* amorphous Se₅₄Ga₂₃S₁₃Ge₁₀: r2SCAN+rVV10 (remark: a learned potential made the glass) ρ 4.233 g/cm3, modulus of elasticity 26.352 GPa, mean coordination 2.893, mean bond length 2.382 angstrom, formation energy per atom (E_form) -0.394 eV atom⁻¹
* amorphous Se₅₂Te₃₀In₁₁Ag₇: r2SCAN+rVV10 (remark: a learned potential made the glass; this method failed its lab check; its conductivities tend to be low) thermal conductivity (Allen-Feldman, 100 K) 0.146 W m⁻¹ K⁻¹, thermal conductivity (Allen-Feldman, 150 K) 0.153 W m⁻¹ K⁻¹, thermal conductivity (Allen-Feldman, 200 K) 0.155 W m⁻¹ K⁻¹, thermal conductivity (Allen-Feldman, 250 K) 0.156 W m⁻¹ K⁻¹, thermal conductivity (Allen-Feldman, 400 K) 0.158 W m⁻¹ K⁻¹, thermal conductivity (Allen-Feldman, 500 K) 0.158 W m⁻¹ K⁻¹